Calculated properties

## tantalum niobium carbide TaNbC<sub>2</sub> (P4/mmm), (110) face, 6.7 Å thick layer
WC results
remark: doubtful: it includes the strain energy of another functional's geometry
surface energy per unit area: 1.7 J m-2

## Ni-Cd-Sn compound NiCdSn<sub>2</sub> (P-3m1), (10-10) face, 7.3 Å thick layer
vdW-DF2 results
work function φ: 4.1 eV

## aluminum gallium phosphide AlGaP<sub>2</sub> (Cm)
GFN1-xTB (tight binding) results
mean atomic volume: 22 Å^3/atom

## SiCO4 (C2221), (110) surface, 4.5 Å film
r2SCAN meta-GGA results
remark: doubtful: it includes the strain energy of another functional's geometry
surface energy per unit area: 0.6 J m-2

## MgCd3Zn2O6 (P3m1)
LDA+U results
computed E<sub>LUMO</sub> − E<sub>HOMO</sub>: 0.000 eV

## Pd2SiGe (P21)
DFT (PBE) results
enthalpy of formation: -0.4 eV atom⁻¹

## cubic boron monoarsenide (F-43m), (110) face, 10.2 Å thick layer
PBE+D3(BJ) results
EA: 4.5 eV

## barium sodium sulfide BaNa<sub>2</sub>S<sub>2</sub> (P-3m1), As-for-S substitution (As<sub>S</sub>), on 1 of 12 sublattice sites
PET-OMat-S (machine-learned potential) results
ΔE<sub>sub</sub>: 2.9 eV

## Hf-Zr compound HfZr (P-6m2), (11-20) face, 4.8 Å thick layer
DFT (PBE) results
mean nearest-neighbour distance: 2.975 Å
distance between the top and bottom atomic planes of the slab: 3.037 Å
smallest interatomic separation: 2.932 Å

## Fe<sub>3</sub>C (triiron carbide) (Pnma), Mn-for-Fe substitution (Mn<sub>Fe</sub>) (13-fold site), on 1 of 24 sublattice sites
PET-OMat-S (machine-learned potential) results
ΔE<sub>sub</sub>: 0.0 eV

## Al<sub>2</sub>Ga<sub>2</sub>MgZnO<sub>8</sub> (Imm2)
PBE+D3(BJ) results
computed band-gap energy: 3.7 eV

## TaP (tantalum monophosphide) (P-6m2), (11-20) face, 16.4 Å thick layer
RPBE results
DOS near E<sub>F</sub> (about ±0.2 eV): 0.353 states/eV per atom